Calculated properties

| formula | case | theory | remark | result |
|---|---|---|---|---|
| pristine Mo(110) | ordered monolayer of the amine C6H7N (R-NH2 → RNH2*, R = phenyl), molecules packed at 3.58 per nm², 1 to a cell | BEEF-vdW on rev-vdW-DF2 geometries | this kind of calculation missed its lab check; such changes were mostly too negative | ΔΦ -1.59 eV |
| monoclinic HfO₂(1̄11) fluorinated to 18.3 F atoms/nm² | surface F atom (bonded to 2 Hf; 1.1 Å below the adsorbate-free surface's top heavy atom; one of 2 alike) beside intact adsorbed SiMe3Cl, surface concentration Γ = 0.76 nm⁻² | r2SCAN+rVV10 | the surface is metastable, as it has a lower form; a bond of the surface opens | length of the shortest fluorine–hafnium bond 2.06 angstrom; F-Hf bond length (max) 2.14 angstrom |